DFT results

HISS gives the (1 0 0) surface plane of Cs$_{2}$CaI$_{4}$ (space group I4/mmm, tetragonal) (12.1 Å slab) (remark: doubtful: it includes the strain energy of another functional's geometry) a surface formation energy of 0.1 J/m2.
PET-OMat-S (machine-learned potential) predicts that Cu$_{3}$AgCd$_{2}$I$_{8}$ (space group C2, monoclinic) has a polycrystalline transverse sound velocity of 1.214 km/s and a Debye temperature from elastic constants of 122.5 K.
r2SCAN meta-GGA gives a neutral Sb vacancy (site 2 of 6) in InGaSb2 (space group Pm) (24-atom cell) an average outward displacement of the defect's nearest neighbors of -0.133 Å and a largest host-atom relaxation distance of 0.674 Å.
DFT-LDA gives ordered Mg$_{0.5}$Zn$_{0.5}$Se (space group I$\bar{4}$2d, tetragonal) a calculated bandgap energy of 1.7 eV.
PBE0 predicts that an antimony atom occupying a vanadium lattice site ($\mathrm{Sb_{V}}$) in TiVO$_{4}$ (space group Pca2$_{1}$, orthorhombic) (on 1 of 8 sublattice sites) (remark: doubtful: the cells may differ in a second way, such as a distortion that only some of them made, so their differences needn't come from the stated change) has a calculated max. energy gap near E$_{F}$ of 2.605 eV and a calculated energy separation between the highest filled and lowest empty states of 2.605 eV.
DFT-LDA gives a two-dimensional crystal of HfSSe (space group P2$_{1}$/m, monoclinic) (thickness 1 layer) a valence band maximum below the vacuum level of 5.9 eV.
BLYP gives γ-MoC an electronic density of states near the Fermi level (within about 0.4 eV) of 0.238 states/eV per atom.
PET-OMAD-S (machine-learned potential) predicts that Y$_{4}$RhAl (space group F$\bar{4}$3m, cubic) has an E$_{f}$ of -0.5 eV per atom.